Calculated properties

Crystal; Symmetry; Functional; Result; measured
rhombohedral Na3Cu3P2; R-3m, #166; PBEsol; "ion-clamped dielectric constant 14.63; minimum optical phonon frequency at q = 0 96 cm⁻¹; highest Γ-point phonon frequency including LO–TO splitting 411 cm⁻¹; average frequency ω_avg of the polar lattice vibrations 117 cm⁻¹"; -
3R-MoSe2; -; r²SCAN; ion-clamped dielectric constant 13.00; MoSe2 (2H, P63/mmc): electronic permittivity = 17.1 (in the basal plane, infrared reflectivity)
alpha-Zn2V2O7; -; r²SCAN; "ion-clamped dielectric constant 4.15; lowest optical phonon frequency 74 cm⁻¹; highest Γ-point phonon frequency including LO–TO splitting 997 cm⁻¹; Pekar factor 1/ε_∞ − 1/ε_0 0.135"; -
rhombohedral Zn2SiO4; R-3, #148; r²SCAN; ion-clamped dielectric constant 2.97; -
hexagonal Ra2SrCl6; P-62m, #189; r²SCAN; ion-clamped dielectric constant 3.10; -
trigonal CaNb2O6; P-31m, #162; HSE06; "ion-clamped dielectric constant 4.03; minimum optical phonon frequency at q = 0 -110 cm⁻¹; highest Γ-point phonon frequency including LO–TO splitting 764 cm⁻¹"; -
FrV3O6(TeO3)2; P63; r²SCAN; "ion-clamped dielectric constant 4.58; minimum optical phonon frequency at q = 0 44 cm⁻¹; highest Γ-point phonon frequency including LO–TO splitting 963 cm⁻¹; average frequency ω_avg of the polar lattice vibrations 149 cm⁻¹"; -
NaLiS; P4/nmm; r²SCAN; "ion-clamped dielectric constant 3.61; minimum optical phonon frequency at q = 0 140 cm⁻¹; highest Γ-point phonon frequency including LO–TO splitting 482 cm⁻¹; lowest IR-active phonon frequency 142 cm⁻¹; birefringence in the static limit 0.31"; -
orthorhombic Cd(NO3)Br; Pna21, #33; r²SCAN; ion-clamped dielectric constant 3.09; -
cubic Cs2KTlF6; Fm-3m, #225; r²SCAN; "ion-clamped dielectric constant 2.27; minimum optical phonon frequency at q = 0 -35 cm⁻¹; highest Γ-point phonon frequency including LO–TO splitting 476 cm⁻¹"; -
rhombohedral CsGeCl3; R3m, #160; HSE06; "ion-clamped dielectric constant 3.16; minimum optical phonon frequency at q = 0 26 cm⁻¹; highest Γ-point phonon frequency including LO–TO splitting 304 cm⁻¹; average frequency ω_avg of the polar lattice vibrations 31 cm⁻¹"; -
rhombohedral CuAs2Cl; R3m, #160; r²SCAN; "ion-clamped dielectric constant 8.24; minimum optical phonon frequency at q = 0 53 cm⁻¹; highest Γ-point phonon frequency including LO–TO splitting 329 cm⁻¹; average frequency ω_avg of the polar lattice vibrations 125 cm⁻¹"; -
rock-salt SrO; Fm-3m; r²SCAN; "ion-clamped dielectric constant 3.52; minimum optical phonon frequency at q = 0 214 cm⁻¹; highest Γ-point phonon frequency including LO–TO splitting 470 cm⁻¹; average frequency ω_avg of the polar lattice vibrations 214 cm⁻¹"; electronic permittivity = 3.31 (NaCl type)
triclinic ZrVO3(PO4); P-1, #2; r²SCAN; "ion-clamped dielectric constant 3.10; lowest optical phonon frequency 40 cm⁻¹; highest Γ-point phonon frequency including LO–TO splitting 1185 cm⁻¹; largest principal refractive index 1.77; maximum principal-axis Born charge Z* for Zr 7.60 e"; -
cubic RbBF4; F-43m, #216; r²SCAN; "ion-clamped dielectric constant 1.75; lowest optical phonon frequency -38 cm⁻¹; highest Γ-point phonon frequency including LO–TO splitting 1142 cm⁻¹"; -
tetragonal LuAlF6; P42/mcm, #132; r²SCAN; "ion-clamped dielectric constant 2.31; minimum optical phonon frequency at q = 0 47 cm⁻¹; highest Γ-point phonon frequency including LO–TO splitting 728 cm⁻¹"; -
LiTlO2; I41/amd; r²SCAN; "ion-clamped dielectric constant 5.95; lowest optical phonon frequency 38 cm⁻¹; highest Γ-point phonon frequency including LO–TO splitting 548 cm⁻¹; frequency ω for in-phase motion of lithium and its periodic copies 241 cm⁻¹"; -
LiLuO2; R-3m; HSE06; "ion-clamped dielectric constant 3.50; minimum optical phonon frequency at q = 0 44 cm⁻¹; highest Γ-point phonon frequency including LO–TO splitting 597 cm⁻¹"; -
rhombohedral TlLaS2; R-3m, #166; r²SCAN; ion-clamped dielectric constant 6.37; -
Ca3Si2O7; P21/c; r²SCAN; "ion-clamped dielectric constant 2.80; lowest optical phonon frequency 61 cm⁻¹; highest Γ-point phonon frequency including LO–TO splitting 1057 cm⁻¹; Pekar factor 1/ε_∞ − 1/ε_0 0.246"; -
cubic K2Pb2O3; I213, #199; r²SCAN; ion-clamped dielectric constant 4.84; -
triclinic RbLiBe2F6; P1, #1; r²SCAN; ion-clamped dielectric constant 1.89; -
trigonal Cd2Os(CN)6; P-31m, #162; r²SCAN; ion-clamped dielectric constant 3.82; -
NaBiF6; R-3; r²SCAN; ion-clamped dielectric constant 2.15; -
tetragonal RbTlI4; I4mm, #107; r²SCAN; "ion-clamped dielectric constant 5.08; minimum optical phonon frequency at q = 0 17 cm⁻¹; highest Γ-point phonon frequency including LO–TO splitting 160 cm⁻¹"; -
monoclinic MgF2; C2/m, #12; r²SCAN; ion-clamped dielectric constant 1.77; MgF2 (rutile, P42/mnm): electronic permittivity = 1.9
beta-BiAsO4; -; HSE06; "ion-clamped dielectric constant 4.68; minimum optical phonon frequency at q = 0 68 cm⁻¹; highest Γ-point phonon frequency including LO–TO splitting 882 cm⁻¹"; -
cubic RbBO2; Fd-3m, #227; LDA; "ion-clamped dielectric constant 3.43; minimum optical phonon frequency at q = 0 148 cm⁻¹; highest Γ-point phonon frequency including LO–TO splitting 1024 cm⁻¹; spectral width with ε′ < 0 between 770 and 1250 cm⁻¹ 180 cm⁻¹"; -
orthorhombic Ge2Se3; Cmc21, #36; r²SCAN; ion-clamped dielectric constant 7.86; -
triclinic HgAsS3; P-1, #2; r²SCAN; ion-clamped dielectric constant 8.02; -
orthorhombic NaGaSeS; Ima2, #46; r²SCAN; ion-clamped dielectric constant 5.40; -
orthorhombic LiCuS; Cmcm, #63; r²SCAN; ion-clamped dielectric constant 7.37; -